Simulation summary

Formula  Space group  System  Functional  Remark  Result
gallium nitride (GaN)  -  iron–arsenic defect pair (Fe_Ga–As_N), charge +2, spin 5/2, about Cs symmetry, nucleus: Ga with 4 N at 1.91 to 1.98 Å, 2.78 Å from the atom with the most spin  r2SCAN on HSE06 geometries  a state with opposed spins is lower; not HSE06's ground state; not a gapped ground state in this method  net spin on the atom (in its Voronoi cell) 0.003 electrons
substitutional germanium on an tungsten site in a-W₃₆Si₁₄N₅₀  -  site average  PBEsol on r2SCAN geometries  not checked against measurements; a learned potential made the glass; the glass settled further at some sites  substitution energy (against bulk Ge and bulk W) 0.93 eV
amorphous In-Zn oxide (In:Zn = 5:1)  -  O atom (bonded to 3 In at 2.05 to 2.13 Å), defect-free, quenched sample 3  LAK on r2SCAN geometries  such values missed their lab check; a learned potential made the glass  quadrupole coupling C_Q of ¹⁷O 3.56 MHz
W(110) (clean)  -  band of the symmetric C-H stretch of CH2 bonded to C and Ru (2 modes per cell) at the reacting site after the step Ru(dmbd)(CO)3 → Ru(dmbd)(CO)2* + CO* (dmbd = 2,3-dimethylbutadiene), slab model with a cell area of 1.1 nm²  r2SCAN+rVV10  such values missed their lab check in r2SCAN+rVV10; the product may have lower forms  harmonic wavenumber (intensity-weighted mean) 3118 cm-1; anharmonic wavenumber (Morse estimate) 2992 cm-1; harmonic wavenumber with D in place of H 2266 cm-1
reaction Zr(C2H5)CpCl2* + H* → ZrCpCl2* + C2H6* on Al-terminated D023-ZrAl3(110)  -  -  harmonic transition-state theory on r2SCAN+rVV10//rev-vdW-DF2  the same calculation in rev-vdW-DF2 missed its lab check on barriers; a bond is so stretched that an adsorbate may be little more than its pieces; the barrier may be far too high, as the path may not begin at the reactant's lowest pose; the path may not begin at the reactant's pose  log10 of the forward rate constant in s⁻¹ (200 °C, per site at unit coverages) 4.4; log10 of the forward rate constant in s⁻¹ (300 °C, per site at unit coverages) 5.9; log10 of the forward rate constant in s⁻¹ (400 °C, per site at unit coverages) 6.9
Sr+Ge co-substituted AlN in the zinc blende structure (cation site fractions: Sr 16.7%, Ge 16.7%)  -  stress-free, Al₃₂Sr₈Ge₈N₄₈ SQS supercell, one configuration  r2SCAN+rVV10  the same calculation in HSE06 missed its lab check  theoretical band gap (counting any defect levels) 1.67 eV
silicon (Si)  Fd3̄m  indium impurity on silicon site at an intrinsic (vacancy-type) Frank partial dislocation, Burgers vector 1/3⟨111⟩, line along ⟨110⟩, fault plane (111), core structure: 5/7 ring, with every atom fourfold, one defect per 15.4 Å of line  HSE06 on r2SCAN geometries  the same calculation in r2SCAN missed its lab check  binding energy to the dislocation (positive if they attract, Fermi level 0.17 eV above the valence band) 1.97 eV; binding energy to the dislocation (positive if they attract, Fermi level 0.92 eV above the valence band) 1.04 eV
a-Zn₂SiO₄  -  reaction Si-O + CH3OH → Si-OCH3 + H-O of one molecule with one Si-O bond, one representative site: d(Si–O) = 1.65 Å, attacked Si neighbors 4 O, leaving O neighbors 1 Si + 2 Zn, ∠Si–O–X = 90°, 161° from this bond  transition-state theory on r2SCAN+rVV10  not checked against measurements; a learned potential made the glass; other bonds change too; includes the molecule's move from another atom, where it may react more easily; the attacked bond doesn't fully break; no tunnelling or back reaction  log10 of the prefactor in s⁻¹ (including the zero-point term, 25 °C) 15.0; log10 of the prefactor in s⁻¹ (including the zero-point term, 400 °C) 14.0; log10 of the prefactor in s⁻¹ (including the zero-point term, 900 °C) 13.7
amorphous InGaZnO₄ quenched at 270 K/ps  -  O atom (bonded to 2 Ga and 1 Zn; 3.71 Å from the defect) at an O vacancy with one H 2.1 Å away (charge -1; as H on metal; the missing O was bonded to 1 Ga and 3 Zn; the metals nearest to the vacant site are Ga at 1.7 Å, Zn at 1.8 Å, Zn at 2.0 Å, Zn at 2.6 Å and Zn at 2.7 Å)  r²SCAN  such values missed their lab check; a learned potential made the glass; it may ionize in a larger cell; metals trap two of the electrons, and in HSE06 such forms are almost never as stable as charge +1; includes a lasting rearrangement of the glass  quadrupole coupling C_Q of ¹⁷O 3.63 MHz; field-gradient asymmetry η 0.77
gaseous GeEtCl3  -  name: trichloro(ethyl)germane  CCSD(T)//ωB97X-D3(BJ)  not checked against measurements  vertical ionization energy 11.14 eV; adiabatic ionization energy 10.28 eV; adiabatic electron affinity 1.12 eV; anion vertical detachment energy 3.02 eV
atomic N adsorbed on GaAs(100)-(2×2), ending in As dimers with one H each  -  coverage 0.78 per nm², reacted: NH (with H from the surface, on As and Ga)  HSE06-D3//r2SCAN+rVV10  not checked against measurements; other products may be lower  reactive adsorption energy from the gas (negative if exothermic) -4.33 eV
amorphous oxide with a metal composition of In:Ga:Zn = 1:4:1  -  Ga atom (neighbours O at 1.93, 1.98, 2.00, 2.08 and 2.18 Å; H at 1.63 Å; nearest metal In at 3.12 Å; 1.63 Å from the defect) at interstitial H (charge -1; as H on metal; nearest metals Ga at 1.6 Å, Ga at 1.6 Å, Ga at 2.5 Å, Ga at 3.1 Å and Ga at 3.3 Å)  HSE06 on r2SCAN geometries  such values missed their lab check; a learned potential made the glass; usually not the lowest form at this charge; includes a lasting rearrangement of the glass  quadrupole coupling C_Q of ⁷¹Ga -18.0 MHz; field-gradient asymmetry η 0.62
hafnium (Hf)  P6₃/mmc  (0001)[21̄1̄0] shear loading, all other σij = 0  GGA-PBEsol  -  true shear stress (at 19.2% shear strain) 5.44 GPa; true shear stress (at 21% shear strain) 5.13 GPa
B replacing Si near the interface of HfO₂ over SiO₂ on Si₀.₇₅Ge₀.₂₅(001) strained to the Si lattice  -  0.0 Å into the Si₀.₇₅Ge₀.₂₅ from interface 1, its upper (001) face against SiO₂  TASK  one site in one model; the same calculation in HSE06 missed its lab check  transition level above valence band of Si0.75Ge0.25 (0/-1) 0.20 eV
single Sc atom on free-standing ML 1H-MoSe₂ with one empty Se column  -  at the highest point of the minimum-energy path through the sheet  r2SCAN+rVV10  -  deformation energy of the sheet 3.48 eV
zirconium diboride (ZrB₂)  P6/mmm  sodium-on-zirconium substitution (Na_Zr), chemical-potential range limited by precipitation of the pure elements or by vacancies forming spontaneously, without other compounds as competing phases  r²SCAN  not checked against measurements; may not be converged with the cell's size  solution energy (Zr-rich, Na from bulk Na) 4.12 eV; solution energy (B-rich, Na from bulk Na) 0.92 eV